First-principles data

[DD-PBE0 on HSE06 geometries] sapphire (Al₂O₃), substitutional C on the O site paired with a vacancy on the O sublattice, charge -1, spin 1/2, about C1 symmetry, nucleus: Al with 5 O at 1.86 to 1.97 Å, with the most spin: quadrupole coupling eQVzz/h of ²⁷Al = 4.08 MHz, net spin on the atom (in its Voronoi cell) = 0.290 electrons